monoclinic Cd₂InO₈Sc₃ (space group Cm, No. 8), neutral Li at an interstitial site, 28-atom cell, from the pure elements; DFT-r2SCAN; defect formation energy -0.2 eV
triclinic AsBa₂HgSb (space group P-1, No. 2), neutral As monovacancy, 30-atom cell, from the pure elements; DFT-PBEsol; defect formation energy 1.4 eV
trigonal ordered CrS₁.₅Se₀.₅ (space group P3m1, No. 156), neutral Se monovacancy, 24-atom cell, from the pure elements; MACE-MPA-0 (machine-learned potential) (remark: doubtful: it includes the strain energy of another functional's geometry); defect formation energy 0.5 eV
Ti2CGe MAX phase (space group P63/mmc), neutral C interstitial, 32-atom cell, from the pure elements; LAK (remark: doubtful: it includes the strain energy of another functional's geometry); defect formation energy 3.1 eV
tetragonal CaGeIr₂Ti (space group I-4m2, No. 119), neutral antisite Ti on the Ca sublattice, 25-atom cell, from the pure elements; DFT (LDA) (remark: doubtful: it includes the strain energy of another functional's geometry); defect formation energy 1.6 eV
orthorhombic barium zinc oxide (space group Cmcm, No. 63), neutral Ba monovacancy, 32-atom cell, from the pure elements; PBEsol+D3(BJ) (remark: doubtful: it includes the strain energy of another functional's geometry); defect formation energy 8.5 eV
orthorhombic Sc₃Si (space group Pnma, No. 62), neutral Sc monovacancy (3-fold site), 32-atom cell, Sc-rich; DFT-r2SCAN; defect formation energy 2.2 eV
tetragonal NiRh₂Ta (space group P4/mmm, No. 123), neutral antisite Rh on the Ta sublattice, 32-atom cell, from the pure elements; DFT-r2SCAN; defect formation energy 2.7 eV
trigonal AgIn₅Y₃ (space group P31m, No. 157), neutral antisite In on the Y sublattice, 27-atom cell, from the pure elements; DFT-PBEsol; defect formation energy 2.0 eV
trigonal MoS₃SeTa (space group P3m1, No. 156), neutral antisite Se on the S sublattice (site 4 of 6), 36-atom cell, from the pure elements; r2SCAN+D3(BJ); defect formation energy 0.4 eV
monoclinic CMo₄N₇Zr₄ (space group Pm, No. 6), neutral Mo monovacancy (site 3 of 4), 32-atom cell, from the pure elements; DFT-HSE06 (remark: doubtful: it includes the strain energy of another functional's geometry); defect formation energy 1.1 eV
rhombohedral ordered Ga₀.₃₇₅Al₀.₆₂₅Sb (space group R3m, No. 160), neutral Ga monovacancy (site 3 of 3), 48-atom cell, from the pure elements; DFT-PBEsol (remark: doubtful); defect formation energy 2.2 eV
Cd5S2SeTe2 (space group Cm), neutral Se-on-S antisite (site 1 of 2), 30-atom cell, from the pure elements; DFT-PBEsol; defect formation energy 0.1 eV
tetragonal Ca₃LaSn₁₂ (space group P4/mmm, No. 123), neutral N at an interstitial site, 32-atom cell, from the pure elements; DFT-PBEsol; defect formation energy 0.8 eV
triclinic ordered Ga₀.₇₅Al₀.₂₅As₀.₅Sb₀.₅ (space group P1, No. 1), neutral antisite Ga on the As sublattice (next to 1 Al and 3 Ga), 32-atom cell, from the pure elements; DFT-PBEsol; defect formation energy 1.7 eV
Ti4GaAlN2 (space group P-6m2), neutral Al-on-Ti antisite (site 2 of 2), 32-atom cell, from the pure elements; DFT-r2SCAN; defect formation energy 2.0 eV
rhombohedral ordered Si₀.₅Ge₀.₅ (space group R3m, No. 160), neutral Si monovacancy (site 2 of 8), 48-atom cell, Si-rich; DFT-PBEsol (remark: doubtful); defect formation energy 2.6 eV
monoclinic Pb₄Se₂Sn₃Te₅ (space group Cm, No. 8), neutral Te monovacancy (site 5 of 5), 42-atom cell, from the pure elements; PET-OMat-S (machine-learned potential); defect formation energy 1.9 eV
trigonal Mn₂O₆Ti (space group P-31m, No. 162), neutral O interstitial, 27-atom cell, from the pure elements; DFT-PBEsol (remark: not the ground state); defect formation energy 3.1 eV
rhombohedral GeSc₂Se₄ (space group R3m, No. 160), neutral Li at an interstitial site, 28-atom cell, from the pure elements; TM (remark: doubtful: it includes the strain energy of another functional's geometry); defect formation energy -1.7 eV
rhombohedral N₃NbTa₅ (space group R3, No. 146), neutral Nb monovacancy, 36-atom cell, from the pure elements; SCAN+rVV10 (remark: doubtful: it includes the strain energy of another functional's geometry); defect formation energy 2.3 eV
tetragonal AlNbZn₂ (space group P4/mmm, No. 123), neutral Nb monovacancy, 32-atom cell, from the pure elements; DFT-PBEsol; defect formation energy 1.7 eV
AlNi₅Se₂, neutral antisite Se on the Ni sublattice (10-fold site) in a sheet, 32-atom cell, from the pure elements; SevenNet-0 (machine-learned potential); defect formation energy 1.0 eV
hexagonal AlAu₂Mg₃Y₃ (space group P-62m, No. 189), neutral antisite Al on the Au sublattice, 27-atom cell, from the pure elements; WC (remark: doubtful: it includes the strain energy of another functional's geometry); defect formation energy 1.1 eV